{"compound": "La3Pd2Au9", "space_group": "Immm, no. 71", "method": "r2SCAN", "average La Bader charge [e]": 1.74, "average Pd Bader charge [e]": -0.22, "average Au Bader charge [e]": -0.53}
{"compound": "Ca6Zn5Si", "space_group": "Cmmm", "method": "r2SCAN", "average Ca Bader charge [e]": 1.30, "average Zn Bader charge [e]": -1.18, "average Si Bader charge [e]": -1.91}
{"compound": "Ba3ZrTi2O9", "space_group": "P-3m1, no. 164", "method": "r2SCAN", "average Ba Bader charge [e]": 1.57, "average Zr Bader charge [e]": 2.61, "average Ti Bader charge [e]": 2.34, "average O Bader charge [e]": -1.33}
{"compound": "Y6Ge2AsSe3", "space_group": "C2/m, no. 12", "method": "r²SCAN+rVV10", "average Y Bader charge [e]": 1.77, "average Ge Bader charge [e]": -2.10, "average As Bader charge [e]": -1.91, "average Se Bader charge [e]": -1.50}
{"compound": "Sc5TiAs6", "space_group": "C2/m, no. 12", "method": "r2SCAN", "average Sc Bader charge [e]": 1.65, "average Ti Bader charge [e]": 1.57, "average As Bader charge [e]": -1.64}
{"compound": "Y6GaP2Se3", "space_group": "C2/m", "method": "r2SCAN", "average Y Bader charge [e]": 1.76, "average Ga Bader charge [e]": -2.04, "average P Bader charge [e]": -2.01, "average Se Bader charge [e]": -1.51}
{"compound": "YReB4", "space_group": "Pbam, no. 55", "method": "r2SCAN", "average Y Bader charge [e]": 1.77, "average Re Bader charge [e]": 0.32, "average B Bader charge [e]": -0.52}
{"compound": "BaPdPtSn2", "space_group": "I-4m2, no. 119", "method": "r2SCAN", "average Ba Bader charge [e]": 1.34, "average Pd Bader charge [e]": -0.68, "average Pt Bader charge [e]": -1.12, "average Sn Bader charge [e]": 0.23}
{"compound": "Ca6In5Sn", "space_group": "Cmmm, no. 65", "method": "r2SCAN", "average Ca Bader charge [e]": 1.31, "average In Bader charge [e]": -1.24, "average Sn Bader charge [e]": -1.67}
{"compound": "KZr(HPO4)(PO4)", "space_group": "P2/c, no. 13", "method": "r2SCAN", "average K Bader charge [e]": 0.90, "average Zr Bader charge [e]": 2.83, "average H Bader charge [e]": 0.67, "average P Bader charge [e]": 3.90, "average O Bader charge [e]": -1.53}
{"compound": "K2Mn(SO4)F3", "space_group": "Pbcn", "method": "r²SCAN+U", "average K Bader charge [e]": 0.91, "average Mn Bader charge [e]": 2.01, "average S Bader charge [e]": 4.07, "average O Bader charge [e]": -1.41, "average F Bader charge [e]": -0.75}
{"compound": "Th3Ni4Si4", "space_group": "Immm, no. 71", "method": "r2SCAN", "average Th Bader charge [e]": 1.76, "average Ni Bader charge [e]": -0.74, "average Si Bader charge [e]": -0.58}
{"compound": "CsNiNp2S4", "space_group": "Cmcm, no. 63", "method": "r2SCAN", "average Cs Bader charge [e]": 0.78, "average Ni Bader charge [e]": 0.42, "average Np Bader charge [e]": 1.84, "average S Bader charge [e]": -1.22}
{"compound": "Cs3Ba2NpS6", "space_group": "C2/m", "method": "r²SCAN+rVV10", "average Cs Bader charge [e]": 0.79, "average Ba Bader charge [e]": 1.47, "average Np Bader charge [e]": 2.08, "average S Bader charge [e]": -1.23}
{"compound": "MoRhPt2", "space_group": "Pmm2", "method": "r2SCAN", "average Mo Bader charge [e]": 1.02, "average Rh Bader charge [e]": -0.19, "average Pt Bader charge [e]": -0.41}
{"compound": "LaSn2Bi", "space_group": "P4/mmm, no. 123", "method": "r²SCAN+rVV10", "average La Bader charge [e]": 1.38, "average Sn Bader charge [e]": -0.41, "average Bi Bader charge [e]": -0.57}
{"compound": "MgRhCuIn", "space_group": "Pmmm, no. 47", "method": "r2SCAN", "average Mg Bader charge [e]": 1.59, "average Rh Bader charge [e]": -1.27, "average Cu Bader charge [e]": -0.56, "average In Bader charge [e]": 0.24}
{"compound": "Y2RhGa6", "space_group": "P-3m1, no. 164", "method": "r2SCAN", "average Y Bader charge [e]": 1.60, "average Rh Bader charge [e]": -1.03, "average Ga Bader charge [e]": -0.36}
{"compound": "YTaON2", "space_group": "P1, no. 1", "method": "r2SCAN", "average Y Bader charge [e]": 2.14, "average Ta Bader charge [e]": 2.69, "average O Bader charge [e]": -1.41, "average N Bader charge [e]": -1.71}
{"compound": "Ag2CdSiO4", "space_group": "I-4, no. 82", "method": "r2SCAN", "average Ag Bader charge [e]": 0.65, "average Cd Bader charge [e]": 1.27, "average Si Bader charge [e]": 3.29, "average O Bader charge [e]": -1.47}
{"compound": "Mg2MoNi9", "space_group": "R3m, no. 160", "method": "r2SCAN", "average Mg Bader charge [e]": 1.60, "average Mo Bader charge [e]": 0.71, "average Ni Bader charge [e]": -0.43}
{"compound": "RbMo2O2F9", "space_group": "P2/c, no. 13", "method": "r²SCAN+rVV10", "average Rb Bader charge [e]": 0.94, "average Mo Bader charge [e]": 3.06, "average O Bader charge [e]": -0.69, "average F Bader charge [e]": -0.63}
{"compound": "Pd2SbTe2", "space_group": "P63/mmc, no. 194", "method": "r²SCAN+rVV10", "average Pd Bader charge [e]": -0.31, "average Sb Bader charge [e]": 0.52, "average Te Bader charge [e]": 0.05}
{"compound": "C6H3ClN2O5", "space_group": "P21, no. 4", "method": "r²SCAN+rVV10", "average C Bader charge [e]": 0.28, "average H Bader charge [e]": 0.33, "average O Bader charge [e]": -0.63, "average N Bader charge [e]": 0.34, "average Cl Bader charge [e]": -0.20}